First-principles data

Compound & Space group & Functional & Result \\
\hline
Al$_4$GeC$_2$ & Pnma, #62 & r2SCAN & crystallographic density D$_x$ 3.25 g/cm3; energy above the lowest-energy combination of other phases 170 meV per atom; cohesive energy per atom 4.76 eV per atom \\
La-Co compound LaCo$_2$ & I4$_1$/amd, #141 & r2SCAN & crystallographic density D$_x$ 7.30 g/cm3; energy above the lowest-energy combination of other phases 110 meV per atom; cohesive energy per atom 4.40 eV per atom; density of states at the Fermi energy 0.76 per eV per atom \\
Zr-Ta-Mn compound Zr$_4$Ta$_{17}$Mn$_{16}$ & I4/mmm, #139 & r2SCAN & crystallographic density D$_x$ 12.69 g/cm3; energy above the lowest-energy combination of other phases 19 meV per atom; cohesive energy per atom 5.76 eV per atom; density of states at the Fermi energy 0.33 per eV per atom \\
Tl$_2$MgSnTe$_4$ (thallium magnesium tin telluride) & P2/m, #10 & r²SCAN+rVV10 & crystallographic density D$_x$ 7.09 g/cm3; energy above the lowest-energy combination of other phases 51 meV per atom; cohesive energy per atom 2.93 eV per atom; density of states at the Fermi energy 0.40 per eV per atom \\